Crystal & Space group & Case & Theory & Remark & Result \\
\hline
K$_{2}$CdTiO$_{4}$ & I-4 & +2.25% [001]/[110] shear strain & HSE06 & doubtful: it relaxed to a cell whose proportions differ from the given one's by over 8% & computed smallest direct gap 4.820 eV; hole mass (harmonic mean over directions) 4.641 m_e; energy relative to the unstrained cell 0.753 meV/atom; shear stress 0.603 GPa \\
pyrite-type GeN2 & Pa-3 & - & r²SCAN & - & volume 8.6 Å³/atom \\
Sc$_{4}$RuCo & I422 & under an applied pressure of 2 GPa & r²SCAN & - & change in volume -1.996 % \\
Ta$_{2}$NbW$_{5}$ & Fmmm & - & WC & - & density of states within about 0.4 eV of the Fermi level 0.534 states/eV per atom \\
BaMoSbO$_{6}$ & P312 & - & LAK & - & computed band gap 0.00 eV \\
HgPb$_{2}$Sn$_{3}$Te$_{5}$Se & Cm & - & r²SCAN & - & density 7.318 g/cm³; mean distance to the nearest neighbour 3.065 Å; lattice constant a 19.94 Å; lattice constant b 4.447 Å; lattice constant c 8.861 Å; β of the conventional cell 102.8 ° \\
Fe$_{2}$PtNi$_{4}$ & Imm2 & - & PET-OMat-S (machine-learned potential) & - & lowest optical phonon at the zone centre (negative if imaginary) 69.25 cm⁻¹ \\
AgInGa$_{5}$ & P4/mmm & - & r²SCAN-L & - & density of states within about 0.2 eV of the Fermi level 0.394 states/eV per atom \\
Sr$_{3}$SiO & Imma & biaxially strained by -0.5% in the (100) plane & PET-OMat-S+D3(BJ) (machine-learned potential) & - & energy relative to the unstrained cell 0.410 meV/atom; mean in-plane stress, positive in tension -0.558 GPa \\
C6H6IP & P21/m & -1.6% uniaxial strain along [010] & r²SCAN+D3(BJ) & doubtful & hole mass (harmonic mean over directions) 3.004 m_e \\
Cr$_{2}$Fe$_{5}$Pd$_{3}$ & P2/m & - & CHGNet 0.3.0 (machine-learned potential) & - & volume 12.7 Å³/atom \\
Hf$_{2}$WAl$_{2}$Ga & C2/m & +2.25% [001]/[010] shear strain & r²SCAN+SOC & - & density of states within about 0.2 eV of the Fermi level 0.550 states/eV per atom \\